Within PBEsol, Pb3Ge5Se2Te6 (Cm) (remark: doubtful: the gap is so narrow that the bands may be inverted) is found to have a hole mass (harmonic mean over directions) of 0.107 m_e.

Within PBEsol, CrCu4Rh2Pd (P-4m2) is found to have a net magnetic moment of 0.2 μB per atom.

Within HSE06, Co4PdPt (Cm) (nonmagnetic calculation) is found to have a calculated band gap of 0.0 eV.

Ti3Hf3C4 (P3m1) was studied in HSE03, where its density of states within about 0.2 eV of the Fermi level equals 0.267 states/eV per atom.

Ti6AlGa2N3 (C2/m) was studied in GAM (remark: doubtful: it includes the strain energy of another functional's geometry), where its formation energy equals -0.8 eV per atom.

Within LDA, CoNi3Se2S2 (Cmm2) is found to have a net magnetic moment of 0.2 μB per atom.

Within BEEF-vdW, In2VF6 (C2/m) (spins ferromagnetic) is found to have a largest spin moment on one atom of 1.047 μB.

Within SevenNet-0 (machine-learned potential), Zr2AgNi3In2 (P-4m2) (remark: doubtful: it relaxed to a cell whose proportions differ from the given one's by over 8%) is found to have a volume of 17 Å³ per atom.